{"formula": "the gas-phase silylation InCl3 + SiH4 → In(SiH3)Cl2 + HCl", "xc": "PW6B95-D3(BJ)//ωB97X-D3(BJ)", "remark": "not checked against measurements", "Δ‡H at 298 K (singlet PES, referenced to separated reactants) [kJ mol⁻¹]": 131.0}
{"formula": "homogeneous gas reaction SiBr4 + H → SiBr3 + HBr (abstraction by H)", "xc": "r2SCAN-D4//ωB97X-D3(BJ)", "remark": "the same calculation in ωB97M-V missed its lab check on activation energies", "298 K activation enthalpy for the doublet channel measured from the separated-reactant asymptote [kJ mol⁻¹]": 12.7}
{"formula": "gas-phase reaction SiCl3(CH2CH2CH3) + Si(NH2)4 → SiCl2(NH2)(CH2CH2CH3) + SiCl(NH2)3", "case": "second reactant: a molecular model of an amino group; surface modeled: silicon nitride", "xc": "PW6B95-D3(BJ)//ωB97X-D3(BJ)", "remark": "not checked against measurements; part of the path wasn't followed, so the barrier may be higher", "Δ‡H at 298 K (singlet PES, referenced to separated reactants) [kJ mol⁻¹]": 60.7}
{"formula": "gas-phase reaction ScEt3 → ScHEt2 + C2H4", "xc": "ωB97M(2)//PBE0-D3(BJ)", "remark": "not checked against measurements; the saddle lies below the separated products", "enthalpy of activation at 298 K (one step) [kJ mol⁻¹]": 78.0}
{"formula": "gas-phase reaction Mg(iPr-amd)2 + NH3 → Mg(NH2)(iPr-amd) + HiPr-amd", "case": "iPr-amd: N,N'-diisopropylacetamidinato", "xc": "ωB97M-V//PBE0-D3(BJ)", "remark": "not checked against measurements; the saddle lies below the separated products; the reactants first form a complex; the barrier from the reactants' complex may be much higher", "Δ‡H (one step, 298 K, from separated reactants) [kJ mol⁻¹]": -9.4, "Gibbs free energy of activation at 298 K and 1 bar (one step, relative to separated reactants) [kJ mol⁻¹]": 41, "Gibbs free energy of activation at 500 K and 1 bar (one step, relative to separated reactants) [kJ mol⁻¹]": 75, "Gibbs free energy of activation at 700 K and 1 bar (one step, relative to separated reactants) [kJ mol⁻¹]": 108}
{"formula": "the gas-phase reaction GeH3(SMe) → GeH2 + MeSH", "xc": "PBE0-D3(BJ)", "remark": "not checked against measurements; the saddle lies below the separated products", "enthalpy of activation at 298 K (one step) [kJ mol⁻¹]": 185.6, "activation entropy ΔS‡ at T = 298 K and p = 1 bar for a single step [J/(mol K)]": 3}
{"formula": "gas-phase reaction SiHCl3 + (CH3)2NNH2 → SiHCl2NHN(CH3)2 + HCl", "xc": "PW6B95-D3(BJ)//ωB97X-D3(BJ)", "remark": "the same calculation in ωB97M-V missed its lab check on activation energies", "Δ‡H at 298 K (singlet PES, referenced to separated reactants) [kJ mol⁻¹]": 49.2}
{"formula": "the gas-phase reaction W(NEt2)6 → W(NHEt)(NEt2)5 + C2H4", "xc": "ωB97M-V//PBE0-D3(BJ)", "remark": "not checked against measurements", "enthalpy of activation at 298 K (one step) [kJ mol⁻¹]": 272.2, "single-step barrier height in Gibbs free energy at 298 K and 1 bar [kJ mol⁻¹]": 274, "single-step barrier height in Gibbs free energy at 500 K and 1 bar [kJ mol⁻¹]": 272, "single-step barrier height in Gibbs free energy at 700 K and 1 bar [kJ mol⁻¹]": 270}
{"formula": "formation of WO(CH3O)(OH)Cl2 from WO2Cl2 and CH3OH via gas-phase addition", "xc": "PW6B95-D3(BJ)//ωB97X-D3(BJ)", "remark": "not checked against measurements", "Δ‡H at 298 K (singlet PES, referenced to separated reactants) [kJ mol⁻¹]": 35.8}
{"formula": "the gas-phase abstraction MoCl5 + CH3 → MoCl4 + CH3Cl", "xc": "PBE0-D3(BJ)//ωB97X-D3(BJ)", "remark": "the same calculation in ωB97M-V missed its lab check on activation energies", "H(TS) − H(separated reactants) at 298 K on the triplet (S = 1) surface [kJ mol⁻¹]": -4.0}
{"formula": "abstraction reaction SiH2Cl2 + SiH3 → SiH2Cl + SiH3Cl in the gas phase", "xc": "PBE0-D3(BJ)//ωB97X-D3(BJ)", "remark": "the same calculation in ωB97M-V missed its lab check on activation energies", "298 K activation enthalpy for the doublet channel measured from the separated-reactant asymptote [kJ mol⁻¹]": 55.1}
{"formula": "gas-phase reaction HfCpCl3 + SiH(OSiH3)3 → Hf(Si(OSiH3)3)CpCl2 + HCl", "case": "second reactant: a molecular model of a hydride; surface modeled: silica", "xc": "r2SCAN-D4//ωB97X-D3(BJ)", "remark": "not checked against measurements; another of the model's groups binds in the highest saddle, which may lie too low", "Δ‡H at 298 K (singlet PES, referenced to separated reactants) [kJ mol⁻¹]": 199.6}
{"formula": "gas-phase reaction Zr(N(CH3)2)3Cp → ZrH(N(CH3)2)2Cp + CH3NCH2", "xc": "PBE0-D3(BJ)", "remark": "the same calculation in ωB97M-V missed its lab check on main-group barriers", "activation enthalpy at 298 K (one step) [kJ mol⁻¹]": 188.3, "one-step entropy of activation (298 K, 1 bar) [J/(mol K)]": -23}
{"formula": "gas-phase silyl group transfer between MoBr4 and SiH4 producing Mo(SiH3)Br3 and HBr", "xc": "r2SCAN-D4//ωB97X-D3(BJ)", "remark": "not checked against measurements", "H(TS) − H(separated reactants) at 298 K on the triplet (S = 1) surface [kJ mol⁻¹]": 113.5}
{"formula": "abstraction reaction SiH3N(CH3)2 + OH → SiH2N(CH3)2 + H2O in the gas phase", "xc": "ωB97M-V//ωB97X-D3(BJ)", "remark": "this method missed its lab check on activation energies", "298 K activation enthalpy for the doublet channel measured from the separated-reactant asymptote [kJ mol⁻¹]": -7.9}
{"formula": "gas-phase reaction Al(dmap)Cl2 → Al(CH3)Cl2 + CH3N(CH3)CH2CHO", "case": "dmap: 1-dimethylamino-2-propoxide", "xc": "ωB97M(2)//PBE0-D3(BJ)", "remark": "the same calculation in ωB97M-V missed its lab check on main-group barriers; the saddle lies below the separated products", "activation enthalpy at 298 K (one step) [kJ mol⁻¹]": 291.5}
{"formula": "the gas-phase abstraction HfF4 + SiH3 → HfF3 + SiH3F", "xc": "PW6B95-D3(BJ)//ωB97X-D3(BJ)", "remark": "the same calculation in ωB97M-V missed its lab check on activation energies; the saddle lies below the separated products; strong spin-orbit coupling is left out", "298 K activation enthalpy for the doublet channel measured from the separated-reactant asymptote [kJ mol⁻¹]": 31.5}
{"formula": "the gas-phase reaction Al(N(CH3)2)2(MeCp) → Al(cyclo[C(CH2)CHCHCHCH])(N(CH3)2) + HN(CH3)2", "xc": "r2SCAN-D4//PBE0-D3(BJ)", "remark": "the same calculation in ωB97M-V missed its lab check on main-group barriers; the saddle lies below the separated products", "activation enthalpy at 298 K (one step) [kJ mol⁻¹]": 126.4}
{"formula": "gas-phase reaction Ti(OMe)3(OtBu) → Ti(OH)(OMe)3 + Me2C=CH2", "xc": "ωB97M(2)//PBE0-D3(BJ)", "remark": "not checked against measurements", "enthalpy of activation at 298 K (one step) [kJ mol⁻¹]": 219.8}
{"formula": "gas-phase reaction Li(dmap) + H2O → Li(OH) + Hdmap", "case": "dmap: 1-dimethylamino-2-propoxo", "xc": "PBE0-D3(BJ)", "remark": "not checked against measurements; the saddle lies below the separated products; the reactants first form a complex; the barrier from the reactants' complex may be much higher", "Δ‡H (one step, 298 K, from separated reactants) [kJ mol⁻¹]": -91.5, "activation entropy at 298 K and 1 bar for a single step, relative to separated reactants [J/(mol K)]": -153}
{"formula": "gas-phase reaction cyclo[C(CH3)CH2CH2CH2CH] → cyclo[C(CH3)CHCH2CHCH] + H2", "xc": "RPBE//PBE0-D3(BJ)", "remark": "the same calculation in ωB97M-V missed its lab check on main-group barriers", "activation enthalpy at 298 K (one step) [kJ mol⁻¹]": 218.2}
{"formula": "gas-phase silyl group transfer between VOCl3 and Si2H6 producing VO(SiH3)Cl2 and SiH3Cl", "xc": "CCSD(T)//ωB97X-D3(BJ)", "remark": "not checked against measurements; its basis overbinds saddles with such heavy atoms, so the barrier is probably too low", "Δ‡H at 298 K (singlet PES, referenced to separated reactants) [kJ mol⁻¹]": 144.7}
{"formula": "reaction Ta(N(CH3)2)5(g) + SiH4(g) → Ta(N(CH3)2)4(SiH3)(g) + HN(CH3)2(g)", "xc": "PBE0-D3(BJ)//ωB97X-D3(BJ)", "remark": "not checked against measurements", "Δ‡H at 298 K (singlet PES, referenced to separated reactants) [kJ mol⁻¹]": 105.0}
{"formula": "gas-phase reaction CH3OH → HCHO + H2", "xc": "CCSD(T)//PBE0-D3(BJ)", "remark": "the same calculation in ωB97M-V missed its lab check on main-group barriers", "activation enthalpy at 298 K (one step) [kJ mol⁻¹]": 377.9}
{"formula": "homogeneous gas reaction in which Zn(CH3)2 and Si2H6 swap ligands to yield ZnH(CH3) and CH3SiH2SiH3", "xc": "CCSD(T)//ωB97X-D3(BJ)", "remark": "not checked against measurements; its basis overbinds saddles with such heavy atoms, so the barrier is probably too low", "Δ‡H at 298 K (singlet PES, referenced to separated reactants) [kJ mol⁻¹]": 136.7}
{"formula": "oxidative addition reaction RhCl(PF3) + CH3CH2I → Rh(C2H5)ClI(PF3) in the gas phase", "xc": "PBE0-D3(BJ)//ωB97X-D3(BJ)", "remark": "the same calculation in ωB97M-V missed its lab check on activation energies; backside and radical paths weren't searched", "Δ‡H at 298 K (singlet PES, referenced to separated reactants) [kJ mol⁻¹]": -51.7}
{"formula": "gas-phase reaction SiBr(CH3)3 → Si(CH2)(CH3)2 + HBr", "xc": "r2SCAN-D4//PBE0-D3(BJ)", "remark": "the same calculation in ωB97M-V missed its lab check on main-group barriers; the saddle lies below the separated products", "activation enthalpy at 298 K (one step) [kJ mol⁻¹]": 282.5}
{"formula": "gas-phase reaction Al(N(CH3)2)(C2H5)2 → AlH(N(CH3)2)(C2H5) + C2H4", "xc": "rev-vdW-DF2//PBE0-D3(BJ)", "remark": "the same calculation in ωB97M-V missed its lab check on main-group barriers", "activation enthalpy at 298 K (one step) [kJ mol⁻¹]": 137.4}
{"formula": "gas-phase protolysis Ru(dmpd)2 + HCOOH → Ru(HCOO)(dmpd) + Hdmpd", "case": "Hdmpd: 2,4-dimethyl-1,3-pentadiene, dmpd: 2,4-dimethylpentadienyl", "xc": "PBE0-D3(BJ)//ωB97X-D3(BJ)", "remark": "the same calculation in ωB97M-V missed its lab check on activation energies; the saddle lies below the separated products; part of the path wasn't followed, so the barrier may be higher", "Δ‡H at 298 K (singlet PES, referenced to separated reactants) [kJ mol⁻¹]": 32.8}
{"formula": "the gas-phase reaction Sc(OiPr)3 → Sc(OH)(OiPr)2 + propene", "xc": "ωB97M(2)//PBE0-D3(BJ)", "remark": "not checked against measurements", "enthalpy of activation at 298 K (one step) [kJ mol⁻¹]": 275.6}
{"formula": "the gas-phase abstraction SiH4 + H → SiH3 + H2", "xc": "PBE0-D3(BJ)//ωB97X-D3(BJ)", "remark": "the same calculation in ωB97M-V missed its lab check on activation energies", "298 K activation enthalpy for the doublet channel measured from the separated-reactant asymptote [kJ mol⁻¹]": 0.3}
{"formula": "gas-phase silyl group transfer between TaCl5 and SiH2Cl2 producing Ta(SiHCl2)Cl4 and HCl", "xc": "PBE0-D3(BJ)//ωB97X-D3(BJ)", "remark": "not checked against measurements", "Δ‡H at 298 K (singlet PES, referenced to separated reactants) [kJ mol⁻¹]": 129.0}